Calculated properties

When tetragonal AgRbF3 (No. 140) is calculated with r2SCAN, the ρλ product along the least favorable axis is 43.5 ×10⁻¹⁶ Ω m².
When tetragonal PtRhNiCo (No. 119) is calculated with r2SCAN with spin–orbit coupling, the magnetic anisotropy energy density is -0.82 MJ/m³, the magneto-crystalline anisotropy energy E_MCA is -0.13 meV per magnetic atom and the magnetic polarization J (spin only) is 1.02 T.
We ran r2SCAN+rVV10 shifted to the HSE06 gap on monoclinic TaIn2RbBr8 (No. 10) and found that its calculated absorption onset energy minus bandgap is 0.19 eV, its direct absorption edge (α = 10 μm⁻¹) is 1.18 eV and its η_max of an ideal 0.5 μm thick solar cell (direct transitions only) is 24.1 %.
We ran r2SCAN+rVV10 on monoclinic PaPr2Cs2Se6 (No. 12) and found that its CBM effective mass is 1.30 m₀.
We ran r2SCAN on orthorhombic USr2N3 (No. 70) and found that its largest on-site spin moment (sphere-integrated) is 0.95 μ_B and its ΔE (lowest non-altermagnetic order minus lowest altermagnetic order) is -9.4 meV per magnetic atom.
We ran r2SCAN+rVV10 on monoclinic YCl3·6H2O (No. 13) and found that its C11 is 50.7 GPa, its C12 is 23.5 GPa, its C13 is 22.9 GPa, its C22 is 41.0 GPa, its C23 is 12.3 GPa and its C33 is 46.3 GPa.
When tetragonal AlIn4Zn3Sr2 (No. 115) is calculated with r2SCAN, the wavelength at the reflectance minimum is 520 nm and the reflectance at the dip minimum is 55 %.
We ran r2SCAN on hexagonal Co3Mg2Si (No. 194) and found that its reflectance (λ = 450 nm) is 52 %, its reflectance (λ = 550 nm) is 56 %, its reflectance (λ = 633 nm) is 60 % and its reflectance (λ = 650 nm) is 61 %.